Calculated properties

1. HgGaAlSiAs4 in Pc: r2SCAN+rVV10 bulk modulus 74 GPa
2. Zr5HfN8 in Cm: r2SCAN bulk modulus 237 GPa
3. GaInP2 in Pna2_1: r2SCAN bulk modulus 77 GPa
4. CuHg2GaTe4 in Pmn21: r2SCAN+rVV10 bulk modulus 49 GPa